First-principles data

[PET-OMAD-S (machine-learned potential)] Cd3PtAu2 in P4/mmm, no. 123: bulk modulus B_0 = 122 GPa
[GGA-PBEsol] Ta2Ag3 in I4/mmm, no. 139: bulk modulus B_0 = 165 GPa